[B3LYP-D4/C-PCM] transition state for aqueous cleavage of the Cd-Te bond in the Cd(OH)(H2O)2-TeH cluster model of CdTe by OH⁻, 3 further explicit waters, etchant at 1 mol/L, hydrolysis; at this point: Cd-Te breaks: d(Cd–Te) for the bond to the leaving group = 3.875 Å, magnitude of the imaginary vibrational frequency = 42 cm⁻¹